First-principles data

compound & space group & case & method & energy relative to the unstrained structure [meV/atom] & ⟨σ$_{∥}$⟩ (tension positive) [GPa] \\
\hline
ordered Sn0.5Ge0.5Se0.125S0.125Te0.75 & P-1, No. 2 & +2.4% biaxial strain in the (001) plane & PET-MAD-S 1.6 (machine-learned potential) & 8.584 & 1.989 \\